{"compound": "W diffusion along the coincidence interface of Mo(110) with Si-terminated 3C-SiC(111)", "system": "periodic interface cell with 6:5 surface cells, 19.5° between the lattices, SiC strain 2.3% × 0.2%", "method": "DFT (PBEsol)", "remark": "the same calculation in r2SCAN missed its lab check; an idealized interface; may depend on the cell's width", "Em of the substitutional W–Mo vacancy pair along [1̄11] [eV]": 2.25, "Em of the substitutional W–Mo vacancy pair along [11̄2] [eV]": 2.25, "Em^[1̄11] (W interstitial/interstitialcy) [eV]": 1.37, "Em^[11̄2] (W interstitial/interstitialcy) [eV]": 2.07}
{"compound": "reaction SiH3CH3* → CH3* + SiH3* on Ni-terminated δ-Ni2Si(100) (axes b < a < c) precovered with 7.6 CH3 per nm²", "system": "1.05 nm² surface supercell", "method": "optB88-vdW//rev-vdW-DF2", "remark": "the same calculation in rev-vdW-DF2 missed its lab check on clean surfaces' barriers; the layer rearranges into a higher form than its reference, and a lower one may exist; the search may have missed a lower arrangement of the layer; only an estimate, as no saddle converged; it binds differently on the clean surface; the clean surface's value is doubtful", "transition-state energy relative to that on the clean surface, both referenced to the gas phase [eV]": 2.85}
{"compound": "wurtzite AlN(0001) thin-film capacitor with its top and bottom Pt(111) electrodes shorted together", "system": "8 cation planes thick, fcc Pt strained to fit the film, abrupt single-domain model, with 1 N removed and 1 O added for each outermost cation at its top interface, polarized away from the top interface", "method": "PBEsol on r2SCAN+rVV10 geometries", "remark": "the same calculation in HSE06 missed its lab check; an electrode reconstructed", "electron SBH at the interface on the tail side of the polarization vector [eV]": 2.36, "EC − EF at the interface that the polarisation points towards [eV]": 2.95, "p-type SBH (polarization away from the interface) [eV]": 1.88, "depth of the valence-band maximum below the electrode Fermi level (P toward the interface) [eV]": 1.29}
{"compound": "added boron atom in amorphous TiN", "system": "in one cell, at the highest saddle of the easiest endless path, with nearby atoms N 1.43, Ti 2.33, Ti 2.36, Ti 2.38, Ti 2.38, Ti 2.76, Ti 2.84 Å away", "method": "DFT (r2SCAN)", "remark": "a learned potential made the glass", "QTAIM charge on B [e]": 0.46, "approximate partial molar volume of boron (per atom) [Å³]": 4.0, "maximum host-atom displacement d_max (found for titanium) [Å]": 0.39}